{"formula": "Ta", "sg": "Im-3m", "case": "interstitial Ar, most stable site, Ar next to 6 Ta", "xc": "r2SCAN meta-GGA", "q_Bader(Ar) [e]": -0.71, "QTAIM atomic basin volume of Ar [Å3]": 13.4}